Calculated properties

With r2SCAN+U, we obtain for ScCrO3 (P213) an average Bader volume of Sc of 8.5 Å3, an average Bader volume of Cr of 8.2 Å3 and an average Bader volume of O of 12.5 Å3.
With r2SCAN, we obtain for Cs2Zn3RhF12 (R-3m, #166) a worst-axis resistivity scaling figure of merit ρ0 × λ of 350 ×10⁻¹⁶ Ω m² and a spin polarisation of the current of -21 %.